SnPbRb2Cl6 [P21/c] by r2SCAN+rVV10 -> electron effective mass m* 0.50 m0